Calculated properties

Compound  Space group  Case  Method  Remark  Result
amorphous HfO2 surface bearing 6.7 OH groups per nm²  -  reaction toluidine → toluidine* (which only swaps a proton with the surface; toluidine = p-toluidine), supercell area 1.19 nm², p_gas = 10 Pa  transition-state theory on rev-vdW-DF2//r²SCAN+rVV10  this method missed its lab check on sticking probabilities; one patch of a glass that a learned potential made; other bonds change too; the product can fall back, so it assumes a further step that takes 1 s; the step only swaps a proton, and leaves the molecule whole  log10 of the net turnover frequency in s⁻¹ at 150 °C, neglecting competing reactions -1.1; log10 of the net turnover frequency in s⁻¹ at 250 °C, neglecting competing reactions -3.1; log10 of the net turnover frequency in s⁻¹ at 350 °C, neglecting competing reactions -5.0; log10 of the net turnover frequency in s⁻¹ at 450 °C, neglecting competing reactions -6.3
amorphous Al2O3 slab with a surface OH density of 7.2 nm⁻² after a single ligand exchange between (NtBu)2(NMe2)2Mo and O-H* giving O-Mo(NtBu)2(NMe2)* and Me2NH  -  reaction Mo(NtBu)2(NMe2)* + H2 → MoH(NtBu)(NHtBu)(NMe2)*, supercell area 2.22 nm², p_gas = 10 Pa  transition-state theory on optB88-vdW//r²SCAN+rVV10  not checked against measurements; one patch of a glass that a learned potential made; the precursor's own reaction is doubtful; the product can fall back, so it assumes a further step that takes 1 s; the slab has a lower form; with estimated vibrations  log10 of the net turnover frequency in s⁻¹ at 150 °C, neglecting competing reactions -16.4; log10 of the net turnover frequency in s⁻¹ at 250 °C, neglecting competing reactions -12.9; log10 of the net turnover frequency in s⁻¹ at 350 °C, neglecting competing reactions -11.8; log10 of the net turnover frequency in s⁻¹ at 450 °C, neglecting competing reactions -11.8
the reaction 33/2 Mo(s) + MoHCp(CO)3(g) → 8 Mo2C(s) + 3/2 MoO2(s) + 3 H2(g)  -  -  r²SCAN+rVV10//rev-vdW-DF2  this method missed its lab check, putting depositions too far uphill  reaction energy (electronic) -9.44 eV; ΔG at 200 °C with each gas at 1 bar -10.58 eV; ΔG at 300 °C with each gas at 1 bar -10.65 eV; ΔG at 400 °C with each gas at 1 bar -10.75 eV
aqueous cleavage of the Si-C bond of Si(OH)3-CH2NH2 (a cluster model of a low-k film, as made or after a plasma) by F⁻  -  3 added explicit waters, c(etchant) = 1 mol/L, along the associative path  PBE0-D3(BJ)/SMD//B3LYP-D4  this method missed its lab check; the change with temperature is unreliable  log10 of the pseudo-first-order Eyring rate constant per bond in s⁻¹ at 80 °C and 1 mol/L etchant -5.3
Sc-substituted wurtzite AlN (25% cation-site substitution)  -  no applied stress, one SQS realization with cell contents Al36Sc12N48  r²SCAN+rVV10  -  mean qB(Al) 2.50 e; mean qB(Sc) 1.88 e; mean qB(N) -2.34 e
W(110) (clean surface)  -  bis(ethylbenzene)molybdenum adsorbed on a full inhibitor layer of aniline (bound by aniline → C6H6N* + ½ H2; 2.0 per nm²), less one molecule per cell,, 1.48 nm² supercell  r²SCAN+rVV10  not checked against measurements; a structure isn't fully relaxed  molecular adsorption energy (negative if bound) -3.49 eV
amorphous form of InGaZnO4  -  Ga atom (bonded to 5 O; 2.55 Å from the defect) at interstitial H (charge -1; as a hydroxyl; nearest metals Ga at 2.6 Å, Zn at 2.6 Å, Zn at 2.8 Å, In at 2.9 Å and In at 3.1 Å)  HSE06 on r²SCAN geometries  such values missed their lab check; a learned potential made the glass; metals trap two of the electrons, and in HSE06 such forms are almost never as stable as charge +1  NQCC C_Q for Ga-71 -15.9 MHz
amorphous Si3N4 with 4.3 NH2 and 4.3 NH per nm²  -  reaction N-H* + MoCl5 → N-MoCl4* + HCl at a full inhibitor layer of pinacolborane (bound by HBpin + H* → BC6H12O2* + H2; 1.7 per nm²), 1.16 nm² cell, gas at 10 Pa  transition-state theory on optB88-vdW//r²SCAN+rVV10  not checked against measurements; its edge-sharing tetrahedra may be unusually reactive; one patch of a glass that a learned potential made; the slab has a lower form; with estimated vibrations  kB T² d ln k/dT for the reaction from the adsorbed state at 400 °C 0.87 eV; log10(k/s⁻¹) from the adsorbed state at 400 °C 5.1; log10 of the reaction probability at 400 °C -4.3
CH3NCH* → CH3N* + CH* on Al-terminated RuAl(100)  -  -  harmonic transition-state theory on r²SCAN+rVV10//rev-vdW-DF2  the same calculation in rev-vdW-DF2 missed its lab check on barriers  log10(k1/s⁻¹), forward step, T = 200 °C -1.4; log10(k1/s⁻¹), forward step, T = 300 °C 1.2; log10(k1/s⁻¹), forward step, T = 400 °C 3.1; log10(k_rev/s⁻¹) at 300 °C, per site at unit coverages 5.9
layered hexagonal (held flat) Al0.67Sc0.33N with Y on 8.33% of the cation sites  -  clamped to the wurtzite phase's (0001) plane at 0% biaxial strain, one quasi-random Al28Sc16Y4N48 cell  r2SCAN  not checked against measurements  unit-cell edge length a 3.329 Å; unit-cell parameter c 4.591 Å
AlN(10-10), with one OH on each top Al and one H on each top N, after replacing 6.5 OH per nm² by Cl  -  0.93 nm² surface cell  HSE06//r²SCAN+rVV10  the starting surface has a lower form  ΔV_vac relative to the unmodified surface, referenced to the bulk-like potential in the slab interior 1.59 eV
bare Cu(111)  -  reaction HfCp(NMe2)3 → C11H22HfN3* + H* (by C-H scission; HfCp(NMe2)3 = (cyclopentadienyl)tris(dimethylamido)hafnium) at a full inhibitor layer of ethanethiol (bound by EtSH → C2H5S* + ½ H2; 6.1 per nm²), less one molecule per cell,, 1.48 nm² cell  rev-vdW-DF2//r²SCAN+rVV10  not checked against measurements; a product has no bond to the surface, and might desorb; the inhibitors move aside, over an unknown barrier  reaction energy to the adsorbed products, relative to the separated reactants 0.40 eV
parallel-stacked bilayer MoSe2 along the AbA BcB → AbA CaC sliding path  -  strain: -2% biaxial, stacking order: bottom → top, anions: uppercase  r²SCAN+rVV10  not checked against measurements  cell parameter a (kept at the isolated-layer value, including the applied strain) 3.236 Å; change in electrostatic potential difference across the slab (vacuum above minus vacuum below) 81.5 mV; switchable P_2D (half the absolute change in vertical dipole per area) 0.361 pC/m; interlayer binding energy 21.64 meV/Å²; energy barrier for interlayer sliding 13.69 meV per unit cell; barrier height per unit area along the sliding path 1.510 meV/Å²
RhSi  Pnma  -  PBEsol + non-self-consistent spin-orbit coupling on rescaled r²SCAN geometries  not checked against measurements  area-normalized bulk ballistic conductance G_bal/A along [100] at 300 K 0.118 ×10¹⁵ S/m²
reaction RuO(hfac)* → Ru(hfac)* + O* on Ru(0001)  -  hfac: hexafluoroacetylacetonate  r²SCAN+rVV10//rev-vdW-DF2  the same calculation in rev-vdW-DF2 missed its lab check  Ea from the adsorbed reactant 0.41 eV
splitting of surface-bound Pt(CH2CHCH) into one platinum adatom and adsorbed CH2CHCH on the silicon-terminated (011) face of PtSi (unit-cell edges b < a < c)  -  -  harmonic transition-state theory on RPBE//rev-vdW-DF2  -  log10(k1/s⁻¹), forward step, T = 200 °C 11.4; log10(k1/s⁻¹), forward step, T = 300 °C 11.7; log10(k1/s⁻¹), forward step, T = 400 °C 11.9; log10(k_rev/s⁻¹) at 300 °C, per site at unit coverages 10.5
amorphous Ta2O5 network  -  reaction Ta-O + NH3 → Ta-NH2 + H-O of one molecule with one Ta-O bond, at one Ta–O–Ta linkage of 153°, 1.92 Å breaking bond selected for a low-energy final state, target Ta bonded to 5 O, leaving O to 2 Ta  r²SCAN+rVV10  a learned potential made the glass  ZPE(pre-reaction complex) − ZPE(free molecule) − ZPE(empty glass) 0.16 eV
uncharged aqueous species [Ni(SO3)(H2O)5]  -  octahedral, triplet, ligand bound by 1 O; ligand, in any protonation state: sulfite  ωB97M-V/SMD//B3LYP-D4 with no outer waters  -  Ni IAO atomic charge 1.37 e; sum of IAO partial charges over the atoms of the SO3 ligand -1.56 e; mean q_IAO per H₂O ligand 0.04 e; intrinsic atomic orbital (IAO) charge of the most positive hydrogen 0.432 e; electron spin population at the nickel centre 1.77
gaseous HfI(NMe2)  -  name: (dimethylamido)iodohafnium  ωB97X-D3(BJ)  -  Hirshfeld charge on Hf 0.33 e; Hirshfeld charge on I -0.20 e; Hirshfeld partial charge of the N(CH3)2 ligand -0.13 e
gaseous GeCpMe3⁺  -  doublet, cation of: (cyclopentadienyl)trimethylgermane  ωB97X-D3(BJ)  -  shortest center-to-ligand Ge-C distance 1.933 Å; longest Ge–C distance from the central atom to a ligand 3.648 Å; narrowest C–Ge–C angle 114 °; maximum bond angle θ(C-Ge-C) 115 °; ∠(C–Ge–Cp)_min 82 °; widest C-Ge-Cp bond angle 114 °
amorphous In-Ga oxide (In:Ga = 3:1)  -  O atom (bonded to 3 In and 1 Ga at 2.09 to 2.38 Å), defect-free, quenched sample 4  r²SCAN with semicore states  such values missed their lab check; a learned potential made the glass; the sign means little, as η is near 1  nuclear quadrupole coupling constant C_Q of ¹⁷O 2.43 MHz
gaseous Ru(CO)4(NH3)  -  name: amminetetracarbonylruthenium  ωB97M-V//ωB97X-D3(BJ)  -  cation relaxation energy (E_relaxed − E_neutral geometry) -1.09 eV; energy change on geometry relaxation after vertical electron attachment to the neutral (anion breaks into loosely associated fragments) -0.62 eV
ZnEt2 adsorbed on fluorinated bixbyite In2O3(111), with 10.1 F per nm²  -  coverage 0.56 per nm², reacted: split into ZnC2H5 (on F) and C2H5 (on O), 1 Zn-C bond opened  r²SCAN+rVV10  not checked against measurements; electrons probably enter the slab's conduction band, so it's sensitive to the cell and method; one of several forms of this termination; other products may be lower  reactive adsorption energy from the gas (negative if exothermic) -2.03 eV
cubic AlP  -  Sn_Al, q = +1, n_def = 1 × 10²⁰ cm⁻³, no scattering by free carriers  HSE06 (partly with r²SCAN force constants) + T-matrix and Boltzmann transport  the same calculation in r2SCAN missed its lab check on dopants that give free carriers; the defect's scattering is probably a little low  lattice thermal conductivity at 300 K with defect scattering from force-constant changes only 97.5 W/m-K